## tetragonal ZnPb3S2Te2 (P4/mmm)
DFT (PBE) results
heat of formation: -0.29 eV per atom

## Na2SO4-V
DFT (PBEsol) results
remark: doubtful
harmonic mean of the directional hole effective masses: 4.105 m_e